First-principles data

An O atom (bonded to 1 In and 2 Ga at 1.84 to 2.09 Å) in low-density non-crystalline InGaZnO4 (mass density 5.24 g/cm³) (defect-free quenched configuration #4) was studied in r²SCAN (remark: such values missed their lab check; a learned potential made the glass), where its ¹⁷O quadrupolar coupling constant C_Q equals 5.22 MHz and its EFG tensor asymmetry equals 0.30.